Simulation summary

Within RPBE//rev-vdW-DF2, the reaction Al(C2H5)3Cl* + TiCpCl2* → Ti(C2H5)CpCl2* + Al(C2H5)2Cl* on Al-terminated γ-TiAl(110) (remark: may include the slab's own magnetism; a lower path, on which other bonds change too, may exist; only an estimate, as no saddle converged; further bonds break past the saddle) is found to have a barrier height from the separately adsorbed reactants of 2.03 eV.
Within optB88-vdW//rev-vdW-DF2, the surface dissociation step NHNH(ad) → 2 NH(ad) on ruthenium(0001) (remark: the same calculation in rev-vdW-DF2 missed its lab check) is found to have an E_TS − E_IS, with the adsorbed reactant as initial state of 0.66 eV and a transition-state energy referenced to the vapor-phase reactant of -1.84 eV.
Within r²SCAN with spin–orbit coupling, GeNb3S6 (P6_3/mcm, no. 193) (r2SCAN-relaxed structure) is found to have a ⟨v_F⟩ of 3.83 ×10⁵ m/s.
Within PBEsol ΔSCF on r²SCAN+rVV10 geometries, an N atom (bonded to 2 C, and to Si of the surface) of intact adsorbed pyridine on dried amorphous SiO2 surface with strained, exposed Si and a free OH density of 1.4 nm⁻² (adsorbate coverage of 0.69 per nm²) (remark: not checked against measurements; one small patch, and a learned potential made the glass; the surface is metastable, as it has a lower form) is found to have a core-level N 1s binding-energy shift (relative to N bonded to 2 C in gaseous pyridine) of 2.37 eV.
An F atom (bonded to Mo; F-Mo 1.83 Å; one of 2 alike) of intact adsorbed MoF6 on adsorbate-free Co(0001) (adsorbate coverage of 1.19 per nm²) was studied in r²SCAN on r²SCAN+rVV10 geometries (remark: at best metastable, as a reacted form is lower; a charge-transfer final state, so the main line may lie higher), where its Bader atomic charge q(F) in the core-hole final state, hole charge counted equals 0.03 e and its Bader electrons gained by the adsorbate upon core-hole creation (overestimates the charge transfer) equals 0.87.
The (Ti_Hf–C_O) defect complex in baddeleyite-type hafnium(IV) oxide (charge +4, at a 3-fold site of O, C1 symmetry, local vibrational mode: the 2nd highest of 3, mainly a stretch of O-C) was studied in r2SCAN meta-GGA (remark: its lab check passed, but had no case like this), where its harmonic frequency equals 1140 cm⁻¹, its harmonic wavenumber ν̃ with the defect's carbon-12 atom replaced by carbon-13 equals 1110 cm⁻¹ and its harmonic vibrational frequency with ¹⁸O substituted for ¹⁶O at an O site 1.34 Å from the defect C atom equals 1123 cm⁻¹.
the gas-phase reaction SnI2 → SnI + I was studied in a collision-limit estimate on PBE0-D3(BJ) (remark: not checked against measurements; spin-orbit coupling is treated only roughly), where its upper-bound log10 k(p→∞) at 200 °C, with k in s⁻¹ equals -12.8, its upper-bound log10 k(p→∞) at 300 °C, with k in s⁻¹ equals -7.8 and its upper-bound log10 k(p→∞) at 400 °C, with k in s⁻¹ equals -4.3.
the gas-phase ion-pair formation e⁻ + AsH(iPr) → As(iPr)⁺ + H⁻ + e⁻ was studied in ωB97M-V//ωB97X-D3(BJ) (remark: not checked against measurements), where its thermochemical onset at 0 K equals 9.99 eV.
Within r2SCAN meta-GGA, an O atom (neighbours Ga at 1.87 Å (which has 4 O), Ga at 1.90 Å (4 O), Ga at 1.92 Å (4 O); 2.81 Å from the defect) at an O vacancy (charge 0; the missing O was bonded to 3 Ga; nearest metals Ga at 1.5 Å, Ga at 1.6 Å, Ga at 2.2 Å, Ga at 3.4 Å and Ga at 3.5 Å) in amorphous Ga2O3 (remark: not checked against measurements; a learned potential made the glass; with the core hole its sign may differ) is found to have an O 1s binding energy shift without final-state effects, relative to the O average in the defect-free film of 0.79 eV and an initial-state ΔBE(O 1s) vs. the same atom without the defect of 0.46 eV.
Within r²SCAN on HSE06 geometries, Ti on Si's site in 4H-SiC (P63mc) (4H polytype, charge -1, spin 1/2, on the quasi-cubic site of Si, about C1 symmetry, nucleus: C with 3 Si at 1.84 to 1.85 Å and 1 Ti at 2.12 Å, 2.12 Å from the atom with the most spin) (remark: not fully relaxed; sensitive to the k-mesh) is found to have a net unpaired spin inside the atomic Voronoi polyhedron of 0.019 electrons.
the gas-phase oxidative addition Ru(C2H5)Cp(CO) + CH3CH2I → Ru(C2H5)2CpI(CO) was studied in transition-state theory with Eckart tunneling on PW6B95-D3(BJ)//ωB97X-D3(BJ) (remark: the same calculation in ωB97M-V missed its lab check on rates; may be far slower at low pressure; backside and radical paths weren't searched), where its log10 k at 100 °C (high-pressure limit, k in cm³ molecule⁻¹ s⁻¹) equals -28.9, its log10 k at 200 °C (high-pressure limit, k in cm³ molecule⁻¹ s⁻¹) equals -26.1, its log10 k at 300 °C (high-pressure limit, k in cm³ molecule⁻¹ s⁻¹) equals -24.2 and its log10 k at 400 °C (high-pressure limit, k in cm³ molecule⁻¹ s⁻¹) equals -22.9.
CH3NH2(ads) on Si-terminated TiSi2(111), C54 phase was studied in RPBE//rev-vdW-DF2 (remark: the same calculation in rev-vdW-DF2 missed its lab check), where its binding energy to the surface (negative if bound) equals -0.23 eV and its formation energy referenced to gas-phase CH4, NH3 and H2 equals 0.93 eV.
Within HSE06 hybrid DFT, V_O with 2 added F near the a-Al2O3/a-InGaZn4O7 interface (0.7 Å into the a-Al2O3 from interface 1) (remark: one site in one model; includes a wider rearrangement of the stack; a lower structure may be missing; not checked against measurements) is found to have a DFT reaction energy of passivation against F2 molecules, E_F at mid-gap in amorphous InGaZn4O7 (negative values exothermic) of -4.91 eV and a passivation energy from 2 HF with H2 as by-product, negative when exothermic, Fermi level mid-gap in amorphous InGaZn4O7 of 0.90 eV.
Within ωB97M(2)//PBE0-D3(BJ), the gas-phase reaction CH2C(OH)CHCO → CH2CCCO + H2O (remark: not checked against measurements) is found to have a 298 K enthalpy of reaction of 144.5 kJ/mol.
Within DFT (PBEsol), Ni_2/W2N(001), tetragonal β-Mo2N prototype, unterminated (putative global minimum, unreacted with the surface) (remark: the same calculation in r2SCAN+rVV10 missed its lab check; rests on an intact structure that is metastable against reacting with the surface; the surface is metastable, as it has a lower form) is found to have an island binding energy per atom with respect to well-separated adatoms (> 0 if bound) of -0.24 eV, an energy cost of splitting off one atom as an isolated adatom of -0.47 eV, a formation energy per atom relative to the bulk metal of 0.46 eV and a per-atom atomisation energy of the adsorbed cluster into gas-phase atoms, leaving the clean slab of 5.00 eV.
An O atom (bonded to 2 Ga and 2 Zn at 1.89 to 2.16 Å) in amorphous In-Ga-Zn oxide (In:Ga:Zn = 1:3:2) (defect-free, quenched sample 2) was studied in r2SCAN meta-GGA (remark: such values missed their lab check; a learned potential made the glass), where its ¹⁷O QCC (C_Q) equals 3.87 MHz and its η_Q equals 0.70.
H adatom on a bare GaAs(110) slab (0.74 adsorbates per nm²) was studied in r²SCAN+rVV10 (remark: this method missed its lab check), where its ΔE_ads (negative means binding) equals -1.66 eV and its adsorption energy with respect to 1/2 H2(g) equals 0.68 eV.
the gas-phase reaction e + SF2Br → SFBr + F⁺ + 2e was studied in r²SCAN-D4//ωB97X-D3(BJ) (remark: not checked against measurements), where its thermochemical onset at 0 K equals 20.01 eV.
the reaction cyclo[C(CH2CH3)CH2CH2CHCH]* → EtCpH* + H* on Ir(111) (EtCpH: 1-ethylcyclopentadiene) was studied in harmonic transition-state theory on r²SCAN+rVV10//rev-vdW-DF2 (remark: the same calculation in rev-vdW-DF2 missed its lab check on barriers), where its log10 of the forward rate constant in s⁻¹ at 200 °C equals 10.4, its log10 of the forward rate constant in s⁻¹ at 300 °C equals 10.8, its log10 of the forward rate constant in s⁻¹ at 400 °C equals 11.1 and its 300 °C reverse rate constant per site at unit coverages, log10(k/s⁻¹) equals 5.6.
gaseous Zr(OEt)2 (name: diethoxozirconium) was studied in r²SCAN-D4//ωB97X-D3(BJ) (remark: a ground state's spin is unsure), where its E_el(S = 1) − E_el(S = 0) equals -0.03 eV.
An ordered monolayer of the thiol C12H26S (R-SH → RS* + H*, R = dodecyl, H* on a surface anion) on bare wurtzite ZnO(10-10) (2.98 molecules per square nanometre, with 1 in the computational cell) was studied in r²SCAN+rVV10 on rev-vdW-DF2 geometries (remark: not checked against measurements), where its ΔE_rxn per molecule (vs uncoated surface + gas, negative if favourable) equals -3.01 eV.
Hf2Ni3Si4 (Cmce) (r2SCAN structure, axes a < c < b) was studied in LAK, where its a-axis ρ₀λ figure of merit in the constant-mean-free-path approximation equals 14.4 ×10⁻¹⁶ Ω m², its product of bulk resistivity and electron mean free path for current along b, with constant mean free path equals 39.8 ×10⁻¹⁶ Ω m², its product of bulk resistivity and electron mean free path for current along c, with constant mean free path equals 19.6 ×10⁻¹⁶ Ω m² and its ρ×λ figure of merit (constant mean free path, from the isotropic average of the conductivity tensor) equals 20.6 ×10⁻¹⁶ Ω m².
Within rev-vdW-DF2, the band of the C-C stretch of CH3 bonded to C (mixed with the wag of CH2 bonded to C and Si; one mode per cell) at the reacting site after the step Si-H* + Si(nPr)(OMe)3 → Si-Si(nPr)(OMe)2* + MeOH on Si(100)-(2×1) with the dangling bond of each dimer atom saturated by H (in-plane cell area of 1.2 nm²) (remark: the product may have lower forms) is found to have a mean bond distance of the stretching bonds of 1.527 Å.
Within r²SCAN-D4//ωB97X-D3(BJ), the gas-phase dissociative electron attachment e⁻ + Si(vinyl)Cl3 → Si(vinyl)Cl2 + Cl⁻ (remark: not checked against measurements) is found to have a thermochemical onset at 0 K of 1.03 eV.
the gas-phase abstraction pathway from SiHCl3 + Cl to SiCl3 + HCl was studied in transition-state theory with Eckart tunneling on ωB97M-V//ωB97X-D3(BJ) (remark: overstated, as the saddle lies below the reactants), where its log10 k at 100 °C (high-pressure limit, k in cm³ molecule⁻¹ s⁻¹) equals -11.1, its log10 k at 200 °C (high-pressure limit, k in cm³ molecule⁻¹ s⁻¹) equals -11.1, its log10 k at 300 °C (high-pressure limit, k in cm³ molecule⁻¹ s⁻¹) equals -11.1 and its log10 k at 400 °C (high-pressure limit, k in cm³ molecule⁻¹ s⁻¹) equals -11.1.
a-Al2O3/a-In3GaZn2O8 interface with a nearby oxygen vacancy (5.2 Å into the amorphous Al2O3 from interface 1, total charge 0, reaction: the O vacancy + H2 → 2 H on its cations) was studied in r2SCAN meta-GGA (remark: one path at one site in one model; may include a change elsewhere in the stack; only H's modes are counted; not checked against measurements), where its change in forward barrier height due to zero-point energy, for hydrogen equals -0.166 eV, its zero-point energy correction to the forward activation energy, with deuterium equals -0.118 eV, its zero-point shift of the backward barrier, protium equals -0.170 eV, its zero-point vibrational energy correction to the reverse activation barrier, deuterium isotope equals -0.121 eV, its ΔZPE of reaction for H equals 0.004 eV and its zero-point energy correction to the reaction energy, with deuterium equals 0.003 eV.
The reaction Ge-H* + SiMe3(NMe2) → Ge-SiMe3* + HNMe2 (SiMe3(NMe2) = (dimethylamino)trimethylsilane) on H/Si0.5Ge0.5(100)-(2×1) (two H per dimer, one on each atom) (at a gas pressure of 10 Pa, in a 1.22 nm² simulation cell) was studied in transition-state theory on optB88-vdW//r²SCAN+rVV10 (remark: not checked against measurements; one random arrangement of the alloy), where its log10 of the desorption rate constant of the gaseous product in s⁻¹ at 250 °C equals 12.6.
an isolated pair of neutral Xe and Pt atoms (lowest electronic state found, head-on collision, by centre-of-mass energy) was studied in scalar-relativistic r²SCAN (remark: not checked against measurements), where its minimum approach distance at an energy of 300 eV equals 1.030 Å, its minimum approach distance at an energy of 1000 eV equals 0.772 Å and its minimum approach distance at an energy of 3000 eV equals 0.569 Å.
An O atom (bonded to 2 Ga and 1 Zn; 2.58 Å from the defect) at an O vacancy (charge +2; the missing O was bonded to 2 In and 1 Ga; nearest metals In at 2.2 Å, Ga at 2.3 Å, Zn at 2.8 Å and In at 3.3 Å) in low-density a-InGaZnO4 model with ρ = 4.75 g·cm⁻³ was studied in LAK on r²SCAN geometries (remark: such values missed their lab check; a learned potential made the glass; includes a lasting rearrangement of the glass), where its ¹⁷O QCC (C_Q) equals 4.96 MHz.
Within LAK ΔSCF on r²SCAN geometries, an In atom (with a share of the trapped electrons; neighbours O at 2.12, 2.15, 2.22 and 2.23 Å; nearest metal In at 3.11 Å; 2.85 Å from the defect) at interstitial H (charge -1; as a hydroxyl; nearest metals In at 2.6 Å, In at 2.7 Å, In at 2.8 Å, In at 2.9 Å and In at 2.9 Å) in a-In-Zn-O (cation ratio In:Zn = 5:1) (remark: not checked against measurements; a learned potential made the glass; it may ionize in a larger cell; metals trap two of the electrons, and in HSE06 such forms are almost never as stable as charge +1; includes a lasting rearrangement of the glass; without the cell's charged background, about 0.2 eV higher per unit of positive charge) is found to have an In 3d BE shift vs. mean In BE of the defect-free film of -0.70 eV.
L1₂-ordered AgPt3 was studied in r2SCAN meta-GGA (remark: not checked against measurements), where its contribution of open sheets to the total Fermi surface area equals 62 %, its fraction of the total Fermi surface area in closed electron pockets equals 22 % and its closed hole pocket share of the Fermi surface area equals 16 %.
Within harmonic transition-state theory on r²SCAN+rVV10//rev-vdW-DF2, the reaction cyclo[CH2CH2CH2CHCHCH]* → chd* + H* on Al-terminated Al3Ti(110) (chd: 1,3-cyclohexadiene) (remark: the same calculation in rev-vdW-DF2 missed its lab check on barriers) is found to have a log10 of the forward rate constant in s⁻¹ at 200 °C of 1.1, a log10 of the forward rate constant in s⁻¹ at 300 °C of 3.2, a log10 of the forward rate constant in s⁻¹ at 400 °C of 4.7 and a 300 °C reverse rate constant per site at unit coverages, log10(k/s⁻¹) of 8.1.